Computed values

Compound  Space group  Method  Result
monoclinic Ca2NiSi2  #12  r²SCAN  interband ε2 (0.5 eV) 27; interband ε2 (0.75 eV) 18; interband ε2 (1 eV) 18; interband ε2 (1.25 eV) 15; interband ε2 (1.5 eV) 12; interband ε2 (2 eV) 15
rhombohedral Sc2Mg2Zn15  #166  r²SCAN  interband ε2 (0.5 eV) 106; interband ε2 (0.75 eV) 58; interband ε2 (1 eV) 37; interband ε2 (1.25 eV) 33; interband ε2 (1.5 eV) 31; interband ε2 (2 eV) 33
tetragonal MgNb2Ru5B2  #127  r²SCAN  interband ε2 (3 eV) 24; interband ε2 (5 eV) 12
monoclinic AgZn2Ga8  #12  r²SCAN  interband ε2 (0.5 eV) 129; interband ε2 (0.75 eV) 102; interband ε2 (1 eV) 72; interband ε2 (1.25 eV) 58; interband ε2 (1.5 eV) 43; interband ε2 (2 eV) 31